{"formula": "cubic HfOs", "sg": "Pm-3m", "xc": "GGA-PBE", "remark": "without LO-TO splitting", "highest zone-center phonon [cm⁻¹]": 150}
{"formula": "NaK3S2", "sg": "Fd-3m", "xc": "MACE-MPA-0 (machine-learned potential)", "remark": "without LO-TO splitting", "highest zone-center phonon [cm⁻¹]": 204}
{"formula": "orthorhombic Zn5Hg2SeTe6", "sg": "Imm2", "xc": "Stillinger-Weber (force field)", "remark": "without LO-TO splitting", "highest zone-center phonon [cm⁻¹]": 300}
{"formula": "hexagonal InTe", "sg": "P-6m2", "case": "+1.5% biaxial strain in the (0001) plane", "xc": "PET-OMat-S+D3(BJ) (machine-learned potential)", "remark": "without LO-TO splitting", "highest zone-center phonon [cm⁻¹]": 197}
{"formula": "trigonal SrMg2CO", "sg": "P3m1", "xc": "SevenNet-0 (machine-learned potential)", "remark": "without LO-TO splitting", "highest zone-center phonon [cm⁻¹]": 530}
{"formula": "trigonal ZnAl2SnO6", "sg": "P-3m1", "case": "-1% biaxial strain in the (0001) plane", "xc": "PBE+D3(BJ)", "remark": "without LO-TO splitting", "highest zone-center phonon [cm⁻¹]": 868}
{"formula": "orthorhombic Si2N2O", "sg": "Cmc2_1", "case": "at 8 GPa", "xc": "LDA", "remark": "without LO-TO splitting", "highest zone-center phonon [cm⁻¹]": 1053}
{"formula": "cubic K3Bi", "sg": "Fm-3m", "xc": "rev-vdW-DF2", "remark": "without LO-TO splitting", "highest zone-center phonon [cm⁻¹]": 112}